[MACE-MPA-0 (machine-learned potential)] Mn2SeSO8 (Amm2): K0 = 60 GPa